First-principles data

Crystal	Symmetry	Case	Theory	Remark	Result
LaGaWO6	Pna21	-	r2SCAN meta-GGA	-	density 7.35 g/cm³; energy above competing phases 29 meV/atom; cohesive energy 6.27 eV/atom
Sc2GeTe	R-3m	-	r2SCAN meta-GGA	the crystal is unstable	energy given off on taking up H2 0.50 eV per molecule
AgCuPdO2	P2	-	r2SCAN meta-GGA	-	largest atomic moment 0.56 μB; magnetisation 0.00 T; lead of parallel spins over the best other order -34 meV per magnetic atom
AlMoO3(PO4)	P21/c	-	r2SCAN+rVV10	-	volume 13.1 Å³/atom
CoVWN4	P3m1	-	r2SCAN meta-GGA	-	volume 10.1 Å³/atom
LaMnF6	P42/m	-	r2SCAN+U	-	volume 13.2 Å³/atom
Rh2WO6	Pbcn	-	r2SCANh	-	calculated band gap 0.00 eV
FeIrGa	Imm2	-	r2SCAN with spin-orbit coupling in second variation	-	orbital moment of the most magnetic atom in r2SCAN 0.053 μB
CdAl2SnAs4	I-4	-	r2SCAN+rVV10	-	bulk modulus 68 GPa
V4Rh	C2/m	-	r2SCAN meta-GGA	-	energy of formation -0.25 eV/atom
Sr4CoPd3As4	P63/mmc	-	DFT (PBEsol)	-	density 6.32 g/cm³; energy above competing phases 35 meV/atom; states at Fermi level 0.43 per eV per atom
Nb6VGe	Pm-3	(321) surface	r2SCAN meta-GGA	-	surface energy 2.45 J/m2
Mg2ZrO3	P-4m2	-	r2SCAN meta-GGA	-	density 4.85 g/cm³; energy above competing phases 59 meV/atom; cohesive energy 5.83 eV/atom; states at Fermi level 0.12 per eV per atom
Tb13Cr3Ge2Te12	P4mm	-	r2SCAN meta-GGA	4f moments left out	net moment per magnetic atom with spins free to turn 1.34 μB; magnetisation with spins free to turn 0.06 T
WCoPt2	I4/mmm	-	revTPSS	-	largest atomic moment 1.15 μB; magnetisation 0.00 T; size of the spin polarisation at Fermi level 0.00 %; lead of parallel spins over the best other order -14 meV per magnetic atom
CuZnCoFeS4	Pc	-	r2SCAN+rVV10	-	volume 18.2 Å³/atom